First-principles data

## Sr2TiNbO6 (P4/mmm), on the lattice of Sr2ZrNbO6
DFT-r2SCAN results
mean nearest-neighbor separation: 2.197 Å
average Ti-site bond length (6 nearest neighbors): 2.049 Å

## CdSnO2 (P4/mmm)
PET-OMat-S (machine-learned potential) results
bulk elastic modulus: 110 GPa

## Ge7Si (P3m1), +3% biaxial strain in the (0001) plane
PET-MAD-S 1.6 (machine-learned potential) results
remark: without LO-TO splitting
highest Γ-point phonon frequency: 381 cm⁻¹

## monoclinic sodium orthothioborate (Na₃BS₃) (C2/c), [001], [010] shear strain component = +3%
DFT-PBEsol results
calculated smallest direct gap: 2.613 eV

## orthorhombic hafnia (HfO₂) (Pbca)
revPBE results
lowest ω_opt(Γ) (< 0 if imaginary): 76.63 cm⁻¹
mean electronic dielectric constant ε∞: 4.850
orientationally averaged refractive index in the long-wavelength limit: 2.202
expt.: HfO2 (phase not stated): electronic permittivity 4 (refractive index squared), refractive index 1.95 (infrared)

## rhombohedral iron(III) bromide (FeBr₃) (R3̄), (0001) biaxial strain, ε = -1.2%
HSE03 results
magnetic moment per atom: 0.00 μB per atom

## tetragonal Ba₂NbO₆Sc (P4/mmm)
MACE-MPA-0+D3(BJ) (machine-learned potential) results
mean atomic volume: 14.3 Å3/atom

## monoclinic FeMoTi₂ (P2/m), -1% [001] uniaxial strain
DFT-PBE results
longest Mo bond length in the first coordination shell: 3.098 Å
mean ε_trans: 0.316 %

## orthorhombic Al₄Pt₂W₃ (C222), using the W₃Cu₂Al₄ cell parameters
DFT-PBEsol results
mean nearest-neighbor separation: 2.604 Å
average Pt-site bond length (10 nearest neighbors): 2.686 Å

## Ru5Ir (P-6m2), +1.6% uniaxial strain along [1-100]
MACE-MPA-0 (machine-learned potential) results
mean atomic volume: 14.1 Å3/atom

## orthorhombic C₄ScTi₃ (Cmmm)
DFT-PBEsol results
longest Sc bond length in the first coordination shell: 2.236 Å

## PbSe, sheet
PET-OMAD-S (machine-learned potential) results
average two-dimensional elastic modulus E2D: 44.12 N/m

## cubic palladium diselenide
DFT-r2SCAN results
mean density of states in a window of roughly ±0.4 eV centred on EF: 0.540 states/eV per atom
modulus of rigidity (Hill average): 15.32 GPa
E_Hill: 43.54 GPa
single-crystal elastic constant C11: 99.97 GPa
single-crystal elastic constant C12: 87.60 GPa
single-crystal elastic constant C44: 27.66 GPa

## wurtzite indium arsenide (P6₃mc)
DFT-PBE results
lowest ω_opt(Γ) (< 0 if imaginary): 39.57 cm⁻¹

## orthorhombic Al₂Ba₃Pb₂ (Immm), using the Ba₃Al₂Sn₂ cell parameters
vdW-DF-C09 results
mean density of states in a window of roughly ±0.2 eV centred on EF: 0.350 states/eV per atom

## orthorhombic Ge₇Si₅Sn₂ (Imm2), ordered, space group Imm2, 48% unlike pairs
DFT-r2SCAN results
calculated energy band gap: 0.50 eV